Compound & Case & Theory & Remark & ECoN in cation layer 1 from the surface (mean of both sides) & ECoN in cation layer 2 from the surface (mean of both sides) & ECoN in cation layer 3 from the surface (mean of both sides) \\
\hline
unsupported 6-cation-layer Hf0.5Zr0.5O2 (001) slab cleaved from the antipolar Pbca phase & Miller indices referred to a 10.0 × 5.2 × 5.1 Å cell, alternating Hf and Zr planes, clean surface & r2SCAN+rVV10 & not checked against measurements & 5.0 & 6.7 & 6.8 \\